Computed values

GaBAl6N4As4 (P1) / vdW-DF-cx / density of states within about 0.4 eV of the Fermi level: 0.046 states/eV per atom
MgZr2Pt (P4mm) / r²SCAN+SOC (remark: doubtful: it includes the strain energy of another functional's geometry) / formation energy: -0.55 eV/atom
CsBi2F7 (Cmmm), (100) surface, t_film = 14.5 Å / HSE06 hybrid DFT / theoretical band gap: 4.80 eV
In5Ga3N8 (Pm), C substituting for N (site 7 of 8), 1 in 16 / r2SCAN meta-GGA / lattice constant a: 5.920 Å / lattice constant b: 3.392 Å / lattice constant c: 11.14 Å / mean distance from the doped site to its 4 nearest neighbours: 2.102 Å / change in volume per atom: 0.545 %
HfCuZn (P-62m), (10-10) surface, t_film = 5.8 Å / HSE06 hybrid DFT / work function: 3.77 eV
BaSrScTiO6 (F-43m) / AM05 / theoretical band gap: 0.00 eV
Zr5C4N (C2/m), O substituting for C (site 2 of 2), 1 in 12 / DFT (PBEsol) / density of states within about 0.4 eV of the Fermi level: 0.220 states/eV per atom
Cu3NbSeTe3 (R3m), Sb substituting for Se, 1 in 4 / HSE06 hybrid DFT / theoretical widest gap near the Fermi level: 1.399 eV / theoretical gap between filled and empty levels: 0.000 eV
ZrMnFeP2 (I-4m2), Sc on the Zr site (Sc_{Zr}), sublattice concentration 1/5 / TM (remark: doubtful: it includes the strain energy of another functional's geometry) / substitution energy: -0.04 eV
GaAl4P4As (Cm), (010) surface, 5.8 Å film / TM / ionization potential: 5.57 eV
Cs2RuF2I3Br (Fmm2) / optB88-vdW (remark: doubtful: it includes the strain energy of another functional's geometry) / energy of mixing from Cs2RuF2Br4 and Cs2RuF2I4 in the I4/mmm structure: 5.065 meV/atom
Y8RuCu2 (C2/m), (110) surface, 9.6 Å film / r²SCAN+D3(BJ)-ATM / work function: 2.98 eV